Compound; Case; Theory; Remark; Interstitial segregation energy from bulk CuAl₂ at the lowest-energy segregation site (negative if exothermic) [eV]
interstitial N segregated to the (101)[010] STGB of the θ phase CuAl₂; 1 solute atom per 0.92 nm²; RPBE; "not checked against measurements; a lower structure of the clean boundary exists"; -0.47
interstitial N at the coincidence interface of Al-terminated θ-CuAl2(001) with O-terminated α-quartz SiO2(0001); one solute atom per 1.08 nm², with SiO₂ strained 3.5% and -0.4% to fit a 3:5 surface-cell match at 15° rotation; r2SCAN; "not checked against measurements; an idealized interface, with no sites tried inside the SiO2; the partner has distorted"; -0.54
interstitial B at the coincidence interface of Al-terminated θ-CuAl2(001) with TiN(001); one solute atom per 0.72 nm², matched at 1:4 surface cells, rotated by 0°, TiN strained by 0.3% and 0.3%; RPBE; "not checked against measurements; an idealized interface, with no sites tried inside the TiN"; -0.23
interstitial H at the metastable form of the coincidence interface of Al-terminated θ-CuAl2(001) with Ta-terminated WC-type TaN(0001); one solute atom per 1.08 nm², matched at 3:15 surface cells, rotated by 15°, TaN strained by 0.1% and -3.7%; PBEsol; "not checked against measurements; an idealized interface, with no sites tried inside the TaN; the clean interface may be only metastable"; -0.54